Calculated properties

| Formula | Space group | System | Functional | Distance from the Cu atom to its nearest neighbour, O (charge +3) [Å] | Distance from the Cu atom to its nearest neighbour, O (charge +2) [Å] | Distance from the Cu atom to its nearest neighbour, O (charge +1) [Å] | Distance from the Cu atom to its nearest neighbour, O (charge -1) [Å] |
|---|---|---|---|---|---|---|---|
| HfSiO4 | I41/amd | interstitial Cu | DD-RSH-CAM | 1.87 | 1.85 | 1.94 | 2.07 |